DFT results

| crystal | space group | functional | remark | result |
|---|---|---|---|---|
| K2AsO2(N3) | Ama2 | HSE06 | - | calculated direct gap Eg^dir 4.30 eV |
| hexagonal Mn3Ge2Sb | P-6m2, No. 187 | r²SCAN | - | density 7.02 g/cm³; E_hull (compound itself excluded from the hull) 149 meV per atom; energy of cohesion 3.36 eV/atom; DOS at the Fermi level 0.43 per eV per atom |
| tetragonal RbCuMnF6 | I-4m2, No. 119 | r2SCAN+U | - | net magnetic moment μ 0.33 μB per atom |
| CuTiF6 | P21/c | r2SCAN+U | - | largest atomic magnetic moment 0.73 μ_B; magnetic polarization J 0.00 T; magnitude of the spin polarization at the Fermi level 0.0 %; FM stabilisation energy against the most favourable competing order -52 meV per magnetic atom |
| trigonal Li5TlO3 | P3m1, No. 156 | r2SCANh | - | calculated direct gap Eg^dir 2.56 eV; density 4.80 g/cm³; E_hull (compound itself excluded from the hull) 53 meV per atom |
| Mg2Mn3Si5P10 | P1 | r²SCAN | the magnetic order is undecided | net magnetic moment μ 0.25 μB per atom |
| Tl2CrBr4 | P4/mmm | r²SCAN | - | atomic volume 35.4 Å^3/atom |
| CrO2H | Pnnm | r²SCAN | - | shear modulus μ 123 GPa; Young's modulus 312 GPa |